rhombohedral HfS₂ (No. 166), sheet, 2 ML | rVV10 | valence band maximum below the vacuum level: 6.52 eV
(11-20) trigonal BiCl₆CsMn surface (No. 149), d_slab = 10.2 Å | HSE06 | valence band maximum below the vacuum level: 7.18 eV
(11-20) hexagonal PRbZn surface (No. 194), d_slab = 6.1 Å | optPBE-vdW | valence band maximum below the vacuum level: 3.81 eV
(11-20) trigonal Sn₂SrTe₃ surface (No. 164), d_slab = 11.3 Å | r²SCAN | valence band maximum below the vacuum level: 4.10 eV
(11-20) rhombohedral Ba₂IP surface (No. 166), d_slab = 4.7 Å | PBEsol | valence band maximum below the vacuum level: 3.05 eV
Br₆CdV₂, v(Br)⁰ center (next to 3 V) in a sheet, calculated in a cell of 27 atoms | HSE06+SOC (remark: not the ground state) | valence band maximum below the vacuum level: 5.02 eV
(010) monoclinic Pb₅S₆Sn surface (No. 12), d_slab = 12.5 Å | LDA | valence band maximum below the vacuum level: 4.46 eV
(11-20) trigonal Cd₂SSe surface (No. 156), d_slab = 6.3 Å | LDA | valence band maximum below the vacuum level: 6.08 eV
PbCd2STe2 (P3m1), (11-20) surface, 4.7 Å film | TASK | valence band maximum below the vacuum level: 5.56 eV
(11-20) trigonal Bi₂O₆Sr surface (No. 162), d_slab = 8.4 Å | optB88-vdW | valence band maximum below the vacuum level: 7.20 eV
(10-10) trigonal K₂Mg₂O₇Si₂ surface (No. 162), d_slab = 4.4 Å | SOGGA | valence band maximum below the vacuum level: 3.97 eV
BeTlCl3 (C2/m), (110) surface, 13.6 Å film | HSE06 | valence band maximum below the vacuum level: 7.68 eV
RbAgH2Br4 (I222), (100) surface, 9.2 Å film | TPSS | valence band maximum below the vacuum level: 5.40 eV
(100) tetragonal Br₂K₂ORb₂ surface (No. 139), d_slab = 10.3 Å | HSE06 | valence band maximum below the vacuum level: 3.38 eV
(100) monoclinic BiFO₂Pb surface (No. 11), d_slab = 12.3 Å | HISS | valence band maximum below the vacuum level: 6.27 eV
(100) tetragonal MoO₆TaV surface (No. 113), d_slab = 7.1 Å | r²SCAN | valence band maximum below the vacuum level: 5.31 eV
(010) orthorhombic Cd₄S₄SeZn surface (No. 44), d_slab = 6.1 Å | HSE03+SOC | valence band maximum below the vacuum level: 6.05 eV
(100) tetragonal Cl₂Cs₂F₄Pt surface (No. 139), d_slab = 13.9 Å | MGGAC | valence band maximum below the vacuum level: 7.43 eV
(010) tetragonal AgCl₇Cs₂ surface (No. 139), d_slab = 3.8 Å | HISS | valence band maximum below the vacuum level: 7.82 eV
(101) tetragonal Li₄SSe surface (No. 123), d_slab = 16.7 Å | PBEsol | valence band maximum below the vacuum level: 4.51 eV
orthorhombic At₃La (No. 63), sheet, 2 ML | LDA | valence band maximum below the vacuum level: 5.54 eV
(110) cubic BaF₆Si surface (No. 225), d_slab = 15.1 Å | r²SCAN+D4 | valence band maximum below the vacuum level: 7.69 eV
Sc2Zr2O7 (C2/m), (010) surface, 8.9 Å film | r²SCAN | valence band maximum below the vacuum level: 7.11 eV
(001) orthorhombic CsI₃Yb surface (No. 62), d_slab = 8.3 Å | r²SCAN (remark: doubtful) | valence band maximum below the vacuum level: 3.16 eV